Computed values

[HSE06 ΔSCF on r²SCAN geometries] amorphous oxide with a metal composition of In:Ga:Zn = 4:2:3, In atom (with a share of the trapped electrons; neighbours O at 2.07, 2.21, 2.31 and 2.37 Å; nearest metal In at 2.75 Å; 5.71 Å from the defect) at interstitial H (charge -1; as a hydroxyl; nearest metals In at 2.6 Å, In at 2.7 Å, In at 3.0 Å, Zn at 3.0 Å and In at 3.2 Å) (remark: not checked against measurements; a learned potential made the glass; metals trap two of the electrons, and in HSE06 such forms are almost never as stable as charge +1; without the cell's charged background, about 0.2 eV higher per unit of positive charge): core-level In 3d binding-energy shift (relative to its element's mean in the defect-free film) = -0.23 eV
[LAK ΔSCF on r²SCAN geometries] a-InGaZnO₄, In atom (with a share of the trapped electrons; neighbours O at 2.08, 2.11, 2.12 and 2.63 Å; nearest metal In at 2.68 Å; 3.21 Å from the defect) at interstitial H (charge -1; as a hydroxyl; nearest metals Ga at 2.5 Å, Zn at 2.7 Å, In at 3.0 Å, In at 3.2 Å and Zn at 3.6 Å) (remark: not checked against measurements; a learned potential made the glass; metals trap two of the electrons, and in HSE06 such forms are almost never as stable as charge +1; includes a lasting rearrangement of the glass; without the cell's charged background, about 0.2 eV higher per unit of positive charge): core-level In 3d binding-energy shift (relative to its element's mean in the defect-free film) = -0.43 eV
[r²SCAN ΔSCF on HSE06 geometries] amorphous Al2O3 on amorphous In3GaZn2O8, In atom (bonded to 5 O at 2.01 to 2.30 Å; 6.2 Å into the amorphous In3GaZn2O8 from the interface) in a stack (remark: atoms' shifts narrowly missed their lab check; one small model of the interface): core-level In 3d binding-energy shift (relative to the mean line inside the amorphous In3GaZn2O8) = 0.20 eV
[r²SCAN ΔSCF] amorphous In-Zn-O with In:Zn = 1:1, In atom (neighbours O at 2.04, 2.06 and 2.10 Å; H at 1.75 Å; nearest metal Zn at 2.97 Å; 1.75 Å from the defect) at interstitial H (charge -1; as H on metal; nearest metals In at 1.7 Å, In at 1.9 Å, In at 2.7 Å, In at 2.8 Å and In at 3.4 Å) (remark: not checked against measurements; a learned potential made the glass; usually not the lowest form at this charge; without the cell's charged background, about 0.2 eV higher per unit of positive charge): core-level In 3d binding-energy shift (relative to its element's mean in the defect-free film) = 0.41 eV
[LAK ΔSCF on r²SCAN geometries] amorphous In-Ga-O with In:Ga = 1:5, In atom (with a share of the trapped electrons; neighbours O at 2.15, 2.21, 2.21 and 2.56 Å; nearest metal Ga at 2.59 Å; 3.85 Å from the defect) at an O vacancy holding one H (charge -1; as H on metal; the missing O was bonded to 3 Ga; nearest metals Ga at 1.8 Å, Ga at 1.9 Å, Ga at 2.2 Å, Ga at 3.3 Å and Ga at 3.9 Å) (remark: not checked against measurements; a learned potential made the glass; metals trap two of the electrons, and in HSE06 such forms are almost never as stable as charge +1; without the cell's charged background, about 0.2 eV higher per unit of positive charge): core-level In 3d binding-energy shift (relative to its element's mean in the defect-free film) = -0.42 eV
[LAK ΔSCF on r²SCAN geometries] amorphous In-Ga-O with In:Ga = 1:1, nearest metal to an H on metal at an O vacancy holding one H (charge +1) (remark: not checked against measurements; a learned potential made the glass; without the cell's charged background, about 0.2 eV higher per unit of positive charge; some sites include a lasting rearrangement of the glass): core-level In 3d binding-energy shift (relative to its element's mean in the defect-free film, lowest of 4 sites where that is In) = -0.15 eV, core-level In 3d binding-energy shift (relative to its element's mean in the defect-free film, highest of 4 sites where that is In) = 0.33 eV
[LAK ΔSCF on r²SCAN geometries] amorphous In-Ga-Zn oxide (In:Ga:Zn = 2:2:1), In atom (with a share of the trapped electrons; neighbours O at 2.15, 2.17 and 2.36 Å; nearest metal Ga at 2.69 Å; 3.96 Å from the defect) at interstitial H (charge -1; as a hydroxyl; nearest metals Zn at 2.5 Å, Ga at 2.5 Å, In at 2.7 Å, Ga at 2.8 Å and Ga at 2.8 Å) (remark: not checked against measurements; a learned potential made the glass; metals trap two of the electrons, and in HSE06 such forms are almost never as stable as charge +1; without the cell's charged background, about 0.2 eV higher per unit of positive charge): core-level In 3d binding-energy shift (relative to its element's mean in the defect-free film) = 0.02 eV
[HSE06 ΔSCF on r²SCAN geometries] amorphous In-Ga-Zn oxide (In:Ga:Zn = 5:1:3), In atom (with a share of the trapped electrons; neighbours O at 2.12, 2.27, 2.29, 2.34 and 2.36 Å; nearest metal Zn at 2.84 Å; 2.01 Å from the defect) at an O vacancy (charge 0; the missing O was bonded to 3 In; nearest metals In at 2.0 Å, Zn at 2.2 Å, In at 2.4 Å, In at 2.5 Å and In at 2.9 Å) (remark: not checked against measurements; a learned potential made the glass; the structure isn't a minimum in HSE06; it may ionize in a larger cell): core-level In 3d binding-energy shift (relative to its element's mean in the defect-free film) = -0.84 eV
[HSE06 ΔSCF on r²SCAN geometries] amorphous In-Ga oxide (In:Ga = 1:2), In atom (with a share of the trapped electrons; neighbours O at 2.06, 2.18, 2.21 and 2.35 Å; nearest metal In at 2.77 Å; 3.78 Å from the defect) at interstitial H (charge -1; as a hydroxyl; nearest metals Ga at 2.3 Å, Ga at 2.5 Å, In at 2.7 Å, Ga at 2.9 Å and In at 3.1 Å) (remark: not checked against measurements; a learned potential made the glass; metals trap two of the electrons, and in HSE06 such forms are almost never as stable as charge +1; without the cell's charged background, about 0.2 eV higher per unit of positive charge): core-level In 3d binding-energy shift (relative to its element's mean in the defect-free film) = -0.35 eV
[HSE06 ΔSCF on r²SCAN geometries] amorphous oxide with a metal composition of In:Ga:Zn = 3:1:2, In atom (with a share of the trapped electrons; neighbours O at 2.00, 2.25 and 2.39 Å; nearest metal In at 2.85 Å; 1.54 Å from the defect) at an O vacancy (charge 0; the missing O was bonded to 2 In, 1 Ga and 1 Zn; nearest metals In at 1.5 Å, In at 1.7 Å, Ga at 2.3 Å, Zn at 2.9 Å and Ga at 3.4 Å) (remark: not checked against measurements; a learned potential made the glass; includes a lasting rearrangement of the glass): core-level In 3d binding-energy shift (relative to its element's mean in the defect-free film) = -0.24 eV
[HSE06 ΔSCF on r²SCAN geometries] Si, defect pair of S on a lattice site and In on a lattice site, charge +1, atom: In with 3 Si at 2.51 Å and 1 S at 2.73 Å, part of the defect (remark: such values missed their lab check, which had only other elements; one k-point can split like atoms by about 0.3 eV): core-level In 3d binding-energy shift (relative to In on Si's site at charge -1) = 1.32 eV
[r²SCAN ΔSCF] amorphous oxide with a metal composition of In:Ga:Zn = 10:1:1, In atom (neighbours O at 2.04, 2.07, 2.10 and 2.31 Å; H at 1.89 Å; nearest metal In at 3.19 Å; 1.89 Å from the defect) at an O vacancy holding two H (charge 0; as two H on metals; the missing O was bonded to 2 In, 1 Ga and 1 Zn; nearest metals Ga at 2.2 Å, Zn at 2.2 Å, In at 2.2 Å, In at 2.3 Å and In at 3.6 Å) (remark: not checked against measurements; a learned potential made the glass): core-level In 3d binding-energy shift (relative to its element's mean in the defect-free film) = -0.23 eV